Simulation summary

cubic AuCa4 in Pm-3m was studied in r2SCAN, where its calculated band gap with spin-orbit coupling equals 0.00 eV. Y6SnTe2Se3 in C2/m was studied in HSE06, where its calculated band gap with spin-orbit coupling equals 0.00 eV.